DFT results

transition-state theory on r2SCAN+rVV10 gives tetrakis(dimethylamido)hafnium adsorbed on a full inhibitor layer of 1,3-diisopropylimidazol-2-ylidene (bound by IiPr + H* → C9H17N2*; 0.7 per nm²) on amorphous SiO2 film surface with an areal OH density of 4.1/nm² (1.45 nm² slab cell, gas phase at 10 Pa) (remark: not checked against measurements; one patch of a glass that a learned potential made; the slab has a lower form; with estimated vibrations) a log10(equilibrium coverage) of the molecularly adsorbed species at 250 °C, as a fraction of sites and with reactions neglected of -4.8.
PBE0-D3(BJ)//ωB97X-D3(BJ) gives dissociative ionization of gaseous Co(CO)(NO)(N2) to Co(NO)(N2)⁺ + CO + 2e⁻ by electron impact (remark: not checked against measurements) a 0 K thermochemical limit for the reaction of 8.63 eV.
DFT (r2SCAN) gives a Zn atom (bonded to 4 O; 3.92 Å from the defect) at an O vacancy (charge 0; the missing O was bonded to 2 In and 1 Zn; nearest metals In at 1.8 Å, In at 1.8 Å, Zn at 2.9 Å, Zn at 3.4 Å and Ga at 3.6 Å) in InGaZnO4 in the amorphous phase (remark: such values missed their lab check; a learned potential made the glass) a QCC C_Q for Zn-67 of 27.6 MHz and a η (EFG) of 0.45.
ωB97X-D3(BJ) gives gaseous GaCl3(OMe2)⁻ (doublet, in loosely held pieces, anion of: trichloro(dimethyl ether)gallium) a minimum internuclear distance r_min(Ga–Cl) of 2.252 Å and a d(Ga–O) of 5.048 Å.
RPBE on r2SCAN geometries predicts that Ru diffusion by exchange with a vacancy in hexagonal MoP (P-6m2) (on the P sublattice, in a pair with one P vacancy) (remark: not checked against measurements; an upper bound; a lower path may be missing; activation energies built on it missed their lab check) has an activation energy for migration within the (001) plane of 1.94 eV, an upper limit on the migration energy for diffusion in all three dimensions of 3.11 eV and a peak energy of the highest impurity–vacancy exchange step, measured from the most strongly bound impurity–vacancy pair of 1.32 eV.
r2SCAN with HSE06 band edges gives a Ru interstitial defect in hexagonal La2O3 (remark: a lower state may be missing; a further charge may be stable) a lowest stable net charge of 0.00 e.
rev-vdW-DF2 predicts that the band of the Hf-N stretch of N bonded to two C and Hf (mixed with the rock of CH3 bonded to N; 3 modes per cell) at the reacting site after the step O-H* + Hf(NEtMe)4 → O-Hf(NEtMe)3* + HNEtMe on Si(100)-2×1 saturated with one OH and one H per dimer (OH groups aligned on one side of the row) (1.2 nm² per periodic cell) (remark: not checked against measurements; the product may have lower forms) has an IR intensity per cell from the dynamic dipole normal to the surface of 2.2 km/mol.
r2SCAN+rVV10 predicts that isopropoxodimethylaluminium adsorbed on a full inhibitor layer of (dimethylamino)trimethylsilane (bound by SiMe3(NMe2) → SiC5H14N* + ½ H2; 2.0 per nm²), less one molecule per cell, on bare tungsten(110) (in-plane cell area 1.48 nm²) has a minimum Al(molecule)–W(surface) distance of 2.75 Å, a minimum O(molecule)–W(surface) distance of 2.13 Å, a height of the precursor Al atom above the topmost heavy atom of the undisturbed layer of -2.5 Å and a sum of the Bader net atomic charges over the adsorbed molecule of -0.09 e.
r2SCAN+rVV10 gives the reaction Hf(MeCp)2Me2 → C14H19Hf* + H* (by C-H scission; Hf(MeCp)2Me2 = dimethylbis(methylcyclopentadienyl)hafnium) on bare platinum(111) (in-plane cell area 1.07 nm²) (remark: this method missed its lab check on barriers; a lower path may exist; a lower, reacted state exists; its electronic state is in doubt) a ΔE‡ (from the adsorbed state) of 0.35 eV.
transition-state theory on HSE06-D3(BJ)//r2SCAN+rVV10 gives the reaction O-H* + SnBr4 → O-SnBr3* + HBr (first ligand exchange) on hydroxylated β-Ga2O3(010), with 5.8 terminal OH and 5.8 bridging OH per nm² (1.37 nm² cell) (remark: r2SCAN+rVV10 missed its lab check on barriers; a higher saddle may lie on the way; a lower path may exist; the products lie above the transition state) a log10 r (r in s⁻¹ per free site), from the gas phase at 1 Torr and 400 °C of 1.1, a log10 k (s⁻¹) for barrier crossing from the adsorbed state, 100 °C of -7.2, a log10 k (s⁻¹) for barrier crossing from the adsorbed state, 200 °C of -2.9, a log10 k (s⁻¹) for barrier crossing from the adsorbed state, 300 °C of -0.1 and a log10 k (s⁻¹) for barrier crossing from the adsorbed state, 400 °C of 1.8.
rev-vdW-DF2//r2SCAN+rVV10 predicts that the fluorinated wurtzite ZnO(0001) surface with an initial bridging F coverage of 5.6 nm⁻² and 1.8 O atoms per nm² each replaced by 2 F atoms (1.08 nm² slab cell) (remark: a rebuilt layer, which a real surface needn't reach; the polar slab has an unscreened field) has a vacuum potential energy step change from the unmodified surface, relative to the deep-slab potential of 0.31 eV.
DFT (r2SCAN) gives a Zn atom (bonded to 4 O; 2.62 Å from the defect) (the higher in coupling of 2 such) at interstitial H (charge +1; as a hydroxyl; nearest metals Zn at 2.5 Å, Zn at 2.6 Å, Zn at 2.6 Å, Zn at 2.7 Å and Zn at 2.7 Å) in amorphous indium zinc oxide with an atomic In:Zn ratio of 1:1 (remark: such values missed their lab check; a learned potential made the glass; the structure isn't a minimum in HSE06; includes a lasting rearrangement of the glass) a QCC C_Q for Zn-67 of 23.5 MHz and a η (EFG) of 0.38.
B3LYP-D4/C-PCM gives the first transition state in the aqueous cleavage of the Si-C bond of Si(OH)3-CH(SiH3)2 (a cluster model of SiC or SiCO) by OH⁻ (3 further explicit waters, etchant at 1 mol/L, associative path; at this point: Si-O forms) a d(Si–C) for the bond to the leaving group of 1.872 Å, an imag. freq. (abs. value) of 171 cm^-1, a Si···O distance for the bond being formed of 2.419 Å and an angle between the forming bond and the leaving-group bond of 84 degrees.
HSE06-D3(BJ)//r2SCAN+rVV10 gives the reaction Al(OCH3)* + F* + Si(CH3)3(OCH3)(g) → Al(OCH3)2* + SiF(CH3)3(g) at a top Al atom (originally bonded to 2 O and 2 F) on amorphous Al2O3 with 7.2 F per nm² (1.11 nm² cell) (remark: not checked against measurements; one patch of a glass that a learned potential made; the surface is metastable, as it has a lower form) a ΔE_uptake of the ligand of -0.02 eV.
PBE0-D3(BJ) gives the gas-phase reaction ZnMe(dmp) → ZnMe + dmp (dmp: 3-dimethylaminopropyl) (remark: not checked against measurements) a bond dissociation enthalpy at 298 K of 309.2 kJ/mol and a reaction entropy change at 298 K, 1 bar of 186 J/(mol K).
ωB97M-V/SMD//B3LYP-D4 predicts that HBr-induced splitting of In(OH)2(H2O)-NH2 (InN model cluster) at its In–N bond under aqueous conditions (3 extra explicit H2O, [preassociated etchant] = 1 M, via initial coordination of the entering group to the metal) (remark: this method missed its lab check; the metal has fewer neighbors than in many solids, so may react far more easily than its film; the metal may hold too few waters; ωB97M-V's barriers on metals are below measured ones) has a Δ‡G at 25 °C (greatest increase from the reactants or any preceding local minimum) of 39.6 kJ/mol and a lg(k/s⁻¹) per bond from Eyring theory at 25 °C and c(preassociated etchant) = 1 mol/L of 5.9.
r2SCAN+rVV10 gives one Mo atom on free-standing pristine hexagonal bilayer SiO2 (at the transition state for passing through) an E_def(sheet) of 0.29 eV.
HSE06 + one-dimensional multiphonon theory gives a Ru-on-Hf substitution in baddeleyite-type HfO2 (total magnetization (μB): 2 for q = 0, 1 for q = -1) (remark: the host also self-traps holes; from an extrapolated curve; other routes probably dominate; such values missed their lab check badly, and real capture can be far faster) a direct multiphonon hole capture cross-section at 300 K, charge state -1 of 1.7e-22 cm², a direct multiphonon hole capture cross-section at 150 K, charge state -1 of 5e-23 cm², a direct multiphonon hole capture cross-section at 450 K, charge state -1 of 1.5e-21 cm², a nonradiative hole capture coefficient at 300 K, direct multiphonon emission, for a centre initially in charge state -1 of 1.2e-15 cm³/s and an activation energy of the hole capture cross section near 300 K for charge state -1 of 0.10 eV.
PBEsol on HSE06 geometries predicts that an O vacancy with added H (charge -1; 1.1 Å into the Si from the interface; nearest its centre are H at 1.5 Å, Si at 1.6 Å and Si at 1.7 Å) in a stack of SiO2 on Si(001) (model 2) (remark: atoms' shifts narrowly missed their lab check; one small model of the interface; the passivant doesn't stay bonded at the defect) has a defect-induced initial-state Si 2p core-level shift for one atom 3.0 Å from the defect center of -0.52 eV, a defect-induced ΔEB(O 1s) (initial state, averaged over 2 atoms 3.2 Å from the defect center) of -0.27 eV, a defect-induced initial-state Si 2p core-level shift for one atom 3.3 Å from the defect center of -0.15 eV, a defect-induced initial-state Si 2p core-level shift for one atom 3.5 Å from the defect center of -0.29 eV, a defect-induced initial-state Si 2p core-level shift for one atom 4.0 Å from the defect center of -0.35 eV and a defect-induced initial-state Si 2p core-level shift for one atom 4.2 Å from the defect center of -0.12 eV.
hybrid DFT (HSE06) gives interstitial Cu in zinc-blende GaP (F-43m) (in the lowest form on its migration path) (remark: not checked against measurements) an isotropic elastic dipole in charge state +1 with the Fermi level at the VBM (positive for lattice expansion) of 5.1 eV.
HSE06 on r2SCAN+rVV10 geometries gives a free-standing (010) film of 8 cation layers cut from polar orthorhombic (Pca21) ZrO2 (polar axis c, bare) (remark: not checked against measurements; the k-mesh can miss a band edge) an ionization energy averaged over both surfaces of 8.10 eV, an EA (average of both surfaces) of 2.92 eV and a calculated Eg (counting any surface states) of 5.17 eV.
DFT (r2SCAN) gives the Σ29 (520)[001] symmetric tilt grain boundary in fcc Rh a shortest Rh–Rh interatomic distance of 2.33 Å.
B2GP-PLYP-D3(BJ)//ωB97X-D3(BJ) predicts that the gas-phase DEA pathway from Co(CO)2(NO)(NH3) to the fragment anion NO⁻ and its neutral counterpart Co(CO)2(NH3) (remark: not checked against measurements; spin-contaminated) has a 0 K thermochemical limit for the reaction of 2.06 eV.
ωB97X-D3(BJ) predicts that the ligand redistribution AlH(CH3)2(g) + AlI3(g) → AlH(CH3)I(g) + Al(CH3)I2(g) has a ΔSr(T = 298 K, P = 1 bar) of 24.1 J/(mol K) and a ΔZPE of reaction of 1.6 kJ/mol.